Computed values

r²SCAN, against HSE06's band edges run on monoclinic SnGe2O6 (space group C2/c, no. 15), F_i finished: defect's donor level, below the conduction-band bottom = 3.60 eV, defect's acceptor level, above the valence-band top = 1.58 eV, defect's deepest level, from the nearer band edge = 1.58 eV
r²SCAN, against HSE06's band edges run on Cd2Ge2AsP3 (space group C2), interstitial F finished: defect's donor level, below the conduction-band bottom = 0.88 eV, defect's acceptor level, above the valence-band top = 0.47 eV, defect's deepest level, from the nearer band edge = 0.47 eV
a hydrogen-like model (on r²SCAN+rVV10's band mass) run on WZ indium phosphide, Ca_i (remark: a hydrogen-like estimate) finished: defect's donor level, below the conduction-band bottom = 0.01 eV, defect's deepest level, from the nearer band edge = 0.04 eV
r²SCAN, against HSE06's band edges run on orthorhombic BeGeN2 (space group Pna2_1, no. 33), Na_i finished: defect's donor level, below the conduction-band bottom = 0.85 eV, defect's acceptor level, above the valence-band top = 4.18 eV, defect's deepest level, from the nearer band edge = 0.85 eV